Calculated properties

compound & space group & functional & result \\
\hline
hexagonal Hf$_{3}$N$_{2}$ (hafnium nitride) & P6$_{3}$mc & DFT-r2SCAN & elongation of the Wulff shape 1.15; flatness of the Wulff construction 1; Wulff area fraction of the main facet family 50 %; area-averaged γ of the equilibrium crystal shape (ECS) 2.194 J m-2; E$_{f}$ of a 5 nm nanoparticle -1.322 eV/atom; degree of sphericity of the equilibrium crystal habit 0.94 \\
monoclinic AlWO$_{4}$ (aluminum tungsten oxide) & C2/m & DFT-r2SCAN & elongation of the Wulff shape 1.12; flatness of the Wulff construction 1.51; Wulff area fraction of the main facet family 36 %; area-averaged γ of the equilibrium crystal shape (ECS) 1.467 J m-2; E$_{f}$ of a 5 nm nanoparticle -2.583 eV/atom; degree of sphericity of the equilibrium crystal habit 0.89 \\
Mg5In3 & Fmmm & r²SCAN+rVV10 & elongation of the Wulff shape 1.01; flatness of the Wulff construction 1.008; area-averaged γ of the equilibrium crystal shape (ECS) 0.68 J m-2; E$_{f}$ of a 5 nm nanoparticle 0.008 eV/atom \\
monoclinic NiTeO$_{4}$ & P2$_{1}$/c & r²SCAN+U & elongation of the Wulff shape 1.542; flatness of the Wulff construction 1.04; Wulff area fraction of the main facet family 39 %; area-averaged γ of the equilibrium crystal shape (ECS) 1.27 J m-2; E$_{f}$ of a 5 nm nanoparticle -1.104 eV/atom; degree of sphericity of the equilibrium crystal habit 0.90 \\
monoclinic ordered Hf$_{0.5}$Zr$_{0.5}$O$_{2}$ & P2$_{1}$/c & DFT-r2SCAN & elongation of the Wulff shape 1.2; flatness of the Wulff construction 1; Wulff area fraction of the main facet family 33 %; area-averaged γ of the equilibrium crystal shape (ECS) 1.44 J m-2; E$_{f}$ of a 5 nm nanoparticle -3.573 eV/atom; degree of sphericity of the equilibrium crystal habit 0.93 \\
tetragonal Sc$_{15}$C$_{19}$ (scandium carbide) & P4/mnc & DFT-r2SCAN & elongation of the Wulff shape 1.28; flatness of the Wulff construction 1; Wulff area fraction of the main facet family 36 %; area-averaged γ of the equilibrium crystal shape (ECS) 1.65 J m-2; E$_{f}$ of a 5 nm nanoparticle -0.401 eV/atom; degree of sphericity of the equilibrium crystal habit 0.93 \\
tetragonal YZr$_{4}$N$_{4}$ (yttrium zirconium nitride) & I4/m & DFT-r2SCAN & elongation of the Wulff shape 1.05; flatness of the Wulff construction 1; Wulff area fraction of the main facet family 58 %; area-averaged γ of the equilibrium crystal shape (ECS) 1.52 J m-2; E$_{f}$ of a 5 nm nanoparticle -1.542 eV/atom; degree of sphericity of the equilibrium crystal habit 0.83 \\
orthorhombic Y$_{2}$CuTe (yttrium copper telluride) & Cmcm & r²SCAN+rVV10 & elongation of the Wulff shape 1.06; flatness of the Wulff construction 2.142; Wulff area fraction of the main facet family 51 %; area-averaged γ of the equilibrium crystal shape (ECS) 0.66 J m-2; E$_{f}$ of a 5 nm nanoparticle -0.715 eV/atom; degree of sphericity of the equilibrium crystal habit 0.78 \\
orthorhombic Sc$_{4}$As$_{3}$S & Cmmm & DFT-r2SCAN & elongation of the Wulff shape 1.06; flatness of the Wulff construction 1.001; Wulff area fraction of the main facet family 68 %; area-averaged γ of the equilibrium crystal shape (ECS) 0.70 J m-2; E$_{f}$ of a 5 nm nanoparticle -1.621 eV/atom; degree of sphericity of the equilibrium crystal habit 0.81 \\
Sr2SiTe2Se2 & P21/m & r²SCAN+rVV10 & elongation of the Wulff shape 1.15; flatness of the Wulff construction 1.165; Wulff area fraction of the main facet family 40 %; area-averaged γ of the equilibrium crystal shape (ECS) 0.39 J m-2; E$_{f}$ of a 5 nm nanoparticle -1.316 eV/atom; degree of sphericity of the equilibrium crystal habit 0.87 \\
Cd4TeSe2S & I-42m & r²SCAN+rVV10 & elongation of the Wulff shape 1; flatness of the Wulff construction 1.021; Wulff area fraction of the main facet family 65 %; area-averaged γ of the equilibrium crystal shape (ECS) 0.46 J m-2; E$_{f}$ of a 5 nm nanoparticle -0.571 eV/atom; degree of sphericity of the equilibrium crystal habit 0.91 \\
Fe5Si & P-3m1 & DFT-r2SCAN & elongation of the Wulff shape 1; flatness of the Wulff construction 1; area-averaged γ of the equilibrium crystal shape (ECS) 2.36 J m-2; E$_{f}$ of a 5 nm nanoparticle 0.053 eV/atom; degree of sphericity of the equilibrium crystal habit 0.97 \\
orthorhombic ZrMnAl intermetallic & Amm2 & DFT-r2SCAN & elongation of the Wulff shape 1.08; flatness of the Wulff construction 1; area-averaged γ of the equilibrium crystal shape (ECS) 1.86 J m-2; E$_{f}$ of a 5 nm nanoparticle -0.167 eV/atom; degree of sphericity of the equilibrium crystal habit 0.97 \\
orthorhombic ScAgSn intermetallic & Ima2 & r²SCAN+rVV10 & elongation of the Wulff shape 1.01; flatness of the Wulff construction 1; Wulff area fraction of the main facet family 26 %; area-averaged γ of the equilibrium crystal shape (ECS) 1.33 J m-2; E$_{f}$ of a 5 nm nanoparticle -0.297 eV/atom; degree of sphericity of the equilibrium crystal habit 0.96 \\
Sc2GeO5 & C2/c & DFT-r2SCAN & elongation of the Wulff shape 1.07; flatness of the Wulff construction 1.09; Wulff area fraction of the main facet family 30 %; area-averaged γ of the equilibrium crystal shape (ECS) 1.206 J m-2; E$_{f}$ of a 5 nm nanoparticle -2.994 eV/atom; degree of sphericity of the equilibrium crystal habit 0.92 \\
orthorhombic Fe$_{3}$Co$_{5}$ intermetallic & Cmmm & DFT-r2SCAN & elongation of the Wulff shape 1.015; flatness of the Wulff construction 1; area-averaged γ of the equilibrium crystal shape (ECS) 2.63 J m-2; E$_{f}$ of a 5 nm nanoparticle 0.083 eV/atom; degree of sphericity of the equilibrium crystal habit 0.95 \\
orthorhombic Ca$_{2}$SnO$_{4}$ (calcium tin oxide) & Pbam & DFT-r2SCAN & elongation of the Wulff shape 1.43; flatness of the Wulff construction 1.053; Wulff area fraction of the main facet family 38 %; area-averaged γ of the equilibrium crystal shape (ECS) 1.17 J m-2; E$_{f}$ of a 5 nm nanoparticle -2.606 eV/atom; degree of sphericity of the equilibrium crystal habit 0.90 \\
trigonal La$_{2}$Pd$_{6}$Zn intermetallic & P$\bar{3}$m1 & DFT-r2SCAN & elongation of the Wulff shape 1; flatness of the Wulff construction 1.23; Wulff area fraction of the main facet family 22 %; area-averaged γ of the equilibrium crystal shape (ECS) 1.269 J m-2; E$_{f}$ of a 5 nm nanoparticle -0.613 eV/atom; degree of sphericity of the equilibrium crystal habit 0.96 \\
tetragonal ordered Hg$_{0.8}$Cd$_{0.2}$Te & I$\bar{4}$m2 & r²SCAN+rVV10 & elongation of the Wulff shape 1; flatness of the Wulff construction 1.23; area-averaged γ of the equilibrium crystal shape (ECS) 0.277 J m-2; E$_{f}$ of a 5 nm nanoparticle -0.151 eV/atom; degree of sphericity of the equilibrium crystal habit 0.91 \\
tetragonal SrCdGa$_{3}$ intermetallic & I$\bar{4}$m2 & r²SCAN+rVV10 & elongation of the Wulff shape 1.08; flatness of the Wulff construction 1; Wulff area fraction of the main facet family 42 %; area-averaged γ of the equilibrium crystal shape (ECS) 0.97 J m-2; E$_{f}$ of a 5 nm nanoparticle -0.275 eV/atom; degree of sphericity of the equilibrium crystal habit 0.96 \\
rhombohedral CrF$_{3}$ (chromium fluoride) & R$\bar{3}$c & r²SCAN+U & elongation of the Wulff shape 1; flatness of the Wulff construction 1.107; Wulff area fraction of the main facet family 42 %; area-averaged γ of the equilibrium crystal shape (ECS) 1.02 J m-2; E$_{f}$ of a 5 nm nanoparticle -2.948 eV/atom; degree of sphericity of the equilibrium crystal habit 0.92 \\
trigonal BiGaTeO$_{6}$ & P312 & DFT-r2SCAN & elongation of the Wulff shape 1; flatness of the Wulff construction 1.17; Wulff area fraction of the main facet family 42 %; area-averaged γ of the equilibrium crystal shape (ECS) 0.91 J m-2; E$_{f}$ of a 5 nm nanoparticle -1.394 eV/atom; degree of sphericity of the equilibrium crystal habit 0.932 \\
Sc6AsS3 & P21/m & DFT-r2SCAN & elongation of the Wulff shape 1; flatness of the Wulff construction 1.011; Wulff area fraction of the main facet family 20 %; area-averaged γ of the equilibrium crystal shape (ECS) 1.01 J m-2; E$_{f}$ of a 5 nm nanoparticle -1.408 eV/atom; degree of sphericity of the equilibrium crystal habit 0.92 \\
tetragonal In$_{4}$SbTe$_{3}$ & I4/mmm & r²SCAN+rVV10 & elongation of the Wulff shape 1.02; flatness of the Wulff construction 1; area-averaged γ of the equilibrium crystal shape (ECS) 0.44 J m-2; E$_{f}$ of a 5 nm nanoparticle -0.230 eV/atom; degree of sphericity of the equilibrium crystal habit 0.88; area fraction of {001} facets in the Wulff shape 24.8 % \\